Task: estimate the DFT (r2SCAN) result for diffusion of the interstitial N along the coincidence interface of Al-terminated θ-CuAl2(001) with TiN(001) (matched at 1:4 surface cells, rotated by 0°, TiN strained by 0.3% and 0.3%) (remark: this method missed its lab check; an idealized interface).
Answer: defect formation energy at the boundary minus that of the same defect in bulk CuAl2 0.03 eV

Q: What does DFT (r2SCAN) give for diffusion of the pair of substitutional P and a vacancy on Al sites along the (211) twin boundary in θ-CuAl2 (remark: not checked against measurements)?
A: The defect formation energy at the boundary minus that of the same defect in bulk CuAl2 is -0.65 eV.